formula & system & method & remark & reaction energy per molecule (from the uncoated surface and the gas, negative if favourable) [eV] & work function of the uncoated surface [eV] \\
\hline
clean copper (111) surface & ordered monolayer of the phosphonic acid C12H27O3P (R-PO(OH)2 → RPO3H* + ½ H2, R = dodecyl), 5.21 molecules per square nanometre, with 2 in the computational cell & r2SCAN+rVV10 on rev-vdW-DF2 geometries & not checked against measurements & -2.57 & 4.95 \\